ferroelectric orthorhombic O2Zr by r²SCAN → effective hole mass parallel to a 1.2 m_0, mh* along c 2.6 m_0, hole mass along the b-axis 7.5 m_0
triclinic At2CaH in P-1 by r²SCAN+rVV10 → mh at 4° to [100] 0.99 m_0, hole mass mh at 5° off the b-axis 1.2 m_0, hole effective mass at 2 degrees from the direction perpendicular to the ab plane 3.7 m_0
CuCd2(AsO4)2 in P-1 by r²SCAN → mh at 6° to [100] 3.3 m_0, hole eff. mass (5° from [01−1]) 40 m_0
tetragonal Cl2RbTl in P4/mmm by r²SCAN+rVV10 → m* of holes parallel to the (001) plane 0.48 m_0, mh* along c 0.64 m_0